First-principles data

* TiZrRa$_{2}$O$_{6}$ in Fm-3m: HSE06 net magnetization 0.00 μB/atom
* CaNaBrCl$_{4}$ in Pnma: HSEsol net magnetization 0.00 μB/atom
* LaGdO$_{3}$ (lanthanum gadolinium oxide) in Pna2$_{1}$: r2SCAN (remark: the magnetic order is undecided) net magnetization 0.00 μB/atom
* Tc$_{5}$W$_{2}$Ge$_{2}$ in I4/mmm: r2SCAN net magnetization 0.00 μB/atom
* CuSi$_{2}$BS$_{6}$ in I-42d: r2SCAN net magnetization 0.00 μB/atom
* Bi$_{2}$Y$_{4}$KTe$_{3}$ in R-3m: r2SCAN+rVV10 net magnetization 0.00 μB/atom
* MgGaBO$_{6}$C in P2/c: r2SCAN+rVV10 net magnetization 0.00 μB/atom
* Mg8Pd9Sn8 in F-43m: r2SCAN net magnetization 0.00 μB/atom
* Rb$_{2}$KBa$_{2}$W$_{2}$O$_{12}$As in P-1: r2SCAN net magnetization 0.00 μB/atom
* Be6SiO8 in P-42m: r2SCAN net magnetization 0.00 μB/atom
* ZrSi in F-43m: r2SCAN+rVV10 net magnetization 0.00 μB/atom
* SnIn$_{3}$Ni$_{4}$Zr$_{4}$Li$_{3}$ in R3m: HSE06 net magnetization 0.00 μB/atom
* PbSc2O4 in Pnma: r2SCANh net magnetization 0.00 μB/atom
* K3BaPr4CuSeS8 in Pmm2, no. 25: r2SCAN+rVV10 (remark: 4f moments left out) net magnetization 0.00 μB/atom
* YZnSn in P63/mmc: r2SCAN net magnetization 0.00 μB/atom
* In3GaO6 in R-3: HSE06 net magnetization 0.00 μB/atom
* Al$_{2}$AuCuTe$_{4}$ in I-42m: HSE06 net magnetization 0.00 μB/atom
* Nb$_{4}$Ta$_{6}$O$_{7}$ in P4/mmm: r2SCAN net magnetization 0.00 μB/atom
* VSc$_{2}$LiB$_{4}$N$_{2}$ in R-3m: r2SCAN net magnetization 0.00 μB/atom
* HfEr$_{2}$SeS$_{4}$ in Pnma: r2SCAN (remark: 4f moments left out) net magnetization 0.00 μB/atom
* MgAg2Sb in I4/mmm: r2SCAN net magnetization 0.00 μB/atom
* B2 MoW: r2SCAN net magnetization 0.00 μB/atom
* WAlGdO$_{6}$ in Pna2$_{1}$: r2SCAN (remark: the magnetic order is undecided) net magnetization 0.00 μB/atom
* Cu$_{2}$SrKSb$_{2}$ in P-3m1: r2SCAN+rVV10 net magnetization 0.00 μB/atom
* CsCrVO3F3 in Pnma: r2SCAN+U (remark: the magnetic order is undecided) net magnetization 0.33 μB/atom
* Ag2CuVO4 in P1: r2SCAN+rVV10 net magnetization 0.00 μB/atom
* K2SnCl2F2 in Pnma: r2SCAN+rVV10 net magnetization 0.00 μB/atom
* BePO2N in Cc: r2SCAN net magnetization 0.00 μB/atom
* SnMn$_{3}$Ge$_{2}$ in P6/mmm: r2SCAN net magnetization 0.00 μB/atom
* HgMg$_{3}$S$_{4}$ in P-3m1: r2SCAN net magnetization 0.00 μB/atom
* Sr3Mg2CdZn3Sb6 in Pnma: r2SCAN net magnetization 0.00 μB/atom
* Mn2Sb2S5 in C2/m: r2SCAN+rVV10 net magnetization 0.00 μB/atom